Simulation summary

Formula & Symmetry & Method & Remark & Result \\
\hline
HfMgO$_6$Y$_2$ & R3 & MS0 & doubtful & harmonic average of the effective mass of holes over crystal directions 1.587 m₀ \\
IrNiAg3Ru2 & Cm & HSE12 & - & D(E) averaged from about 0.2 eV below to about 0.2 eV above E$_F$ 0.374 states/eV per atom; spin polarization around the Fermi energy -8.04 %; maximum site-projected spin moment 2.067 μB \\